rev-vdW-DF2 gives the surface dissociation step NHNH(ad) → 2 NH(ad) on molybdenum(110) a N–N separation in the transition state of the bond undergoing scission of 1.80 angstrom, a transition-state imaginary-mode wavenumber with immobile slab atoms, sign dropped of 545 cm⁻¹, a net adsorbate charge at the transition state from Bader analysis of -1.19 e and a ZPE correction to Ea,fwd of -0.08 eV.
rev-vdW-DF2 predicts that the reaction N2H4* → 2 NH2* on Ir(111) precovered with 3.9 NH per nm² (1.03 nm² cell) (remark: the layer has a lower arrangement that the search missed; the search may have missed a lower arrangement of the layer) has a N–N separation in the transition state of the bond undergoing scission of 1.80 angstrom, a transition-state imaginary-mode wavenumber with immobile slab atoms, sign dropped of 401 cm⁻¹, a net adsorbate charge at the transition state from Bader analysis of 0.03 e and a ZPE correction to Ea,fwd of -0.08 eV.